First-principles data

At the DFT-r2SCAN level, Ga2Co2Ge in P-3m1, no. 164 ((0001) biaxial strain, ε = +1%) shows a lattice strain Δd/d0 of the (0001) planes of -0.576 %.